Calculated properties

According to SCAN, a (11-20) slab of scandium aluminum nitride Sc3AlN4 (R-3m) (4.7 Å thick) (remark: doubtful: it includes the strain energy of another functional's geometry) has a surface energy σ of 3.20 J/m2.
According to SevenNet-0 (machine-learned potential), the SnGeO4 (001) surface (P2_1/c) (9.8 Å thick) has a surface energy σ of 1.08 J/m2.
At the PET-OMat-S (machine-learned potential) level, the intermetallic RuIrGaAl (110) surface (P4mm) (6.3 Å thick) shows a surface energy σ of 1.82 J/m2.
At the r²SCAN level, the TiZrGe2Si2 (100) surface (C2) (8.7 Å thick) shows a surface energy σ of 1.47 J/m2.
According to PET-OMat-S (machine-learned potential), the (100) surface of Pd2InSb (Pmma) (10.5 Å film) has a surface energy σ of 0.47 J/m2.
According to PBE, the (11-20) surface of HgMg3S3Se (P3m1) (8.3 Å film) has a surface energy σ of 0.39 J/m2.
According to revPBE+D3, the alpha-lanthanum(III) sulfide (010) surface (8.2 Å thick) (remark: doubtful: it includes the strain energy of another functional's geometry) has a surface energy σ of 1.15 J/m2.
At the PBE level, a (100) slab of gallium aluminum antimonide Ga3Al2Sb5 (Imm2) (8.7 Å thick) (remark: doubtful: it includes the strain energy of another functional's geometry) shows a surface energy σ of 0.51 J/m2.
According to PBE, the SnPbSTe (11-20) surface (R3m) (6.6 Å thick) has a surface energy σ of 0.33 J/m2.
At the r²SCAN level, the (100) surface of TiO2(B) (C2/m) (17.3 Å film) shows a surface energy σ of 0.92 J/m2. In experiments on TiO2 (rutile, P42/mnm), the mean surface energy is 2.2 J/m² (anhydrous surface).
At the MACE-MPA-0 (machine-learned potential) level, the intermetallic PdNi (10-11) surface (R-3m) (7.0 Å thick) shows a surface energy σ of 1.61 J/m2.
According to PET-OMat-S (machine-learned potential), a (111) slab of cadmium hydride CdH2 (Fm-3m) (8.8 Å thick) has a surface energy σ of 0.10 J/m2.
At the PBEsol level, the Ni2GeSi (010) surface (Pmn2_1) (5.2 Å thick) shows a surface energy σ of 1.89 J/m2.
According to PBE, a (11-20) slab of NiSe (nickel(II) selenide) (R3m) (14.8 Å thick) (remark: doubtful: it includes the strain energy of another functional's geometry) has a surface energy σ of 0.45 J/m2.
According to EAM (force field), the intermetallic CoCu (11-20) surface (R-3m) (6.1 Å thick) has a surface energy σ of 1.99 J/m2.
According to LDA, the (110) surface of Ta (Im-3m) (9.3 Å film) (remark: doubtful: it includes the strain energy of another functional's geometry) has a surface energy σ of 2.64 J/m2. Experimentally, Ta (Im-3m) has a mean surface energy of 2.5 J/m² (solid at melting point).